Calculated properties

With WC, we obtain for A15 AuNb₃ a lowest zone-center optical phonon frequency (negative if imaginary) of 81.19 1/cm. With GGA-PBEsol, we obtain for K3NbS4 in I-43m (on the lattice of Tl3NbS4) a total (electronic + ionic) dielectric constant of 9. With GGA-PBEsol, we obtain for Zr₂BiNaO₆ in Imm2 a calculated minimum direct energy gap of 3.293 eV. Calculations on Al₄PtCo₃ in R3 with HSE yield a net magnetization of 0.6 μ_B/atom. With PBEsol+U+D3(BJ)-ATM, we obtain for vanadyl arsenate (VAsO₅) in P4/nmm a total (electronic + ionic) dielectric constant of 16. Calculations on SrCO3 in R3m with BEEF-vdW yield a calculated band gap of 4.6 eV. Calculations on Zn₃Mg₂S₅ in R3m (strained +1.12% in shear between [1-100] and [11-20]) with BEEF-vdW yield a strain-induced change in total energy of 0.173 meV atom⁻¹ and a shear stress σ_s of 0.293 GPa. Calculations on Zn₆TeS₄Se in Cm with GGA-PBEsol yield a total (electronic + ionic) dielectric constant of 10. With LDA, we obtain for Ga₅P₃As₂ in Imm2 a volume of 21 Å3/atom. With r²SCAN, we obtain for HfMnO₃ in R-3 (in the MnPtO₃ lattice) a lowest zone-center optical phonon frequency (negative if imaginary) of 127.1 1/cm. Calculations on Ni₃SrSi₂ in P6/mmm with vdW-DF2 yield a calculated band gap of 0.0 eV. With r²SCAN, we obtain for In₇As₂P₅ in R3m a formation energy per atom of -0.4 eV per atom.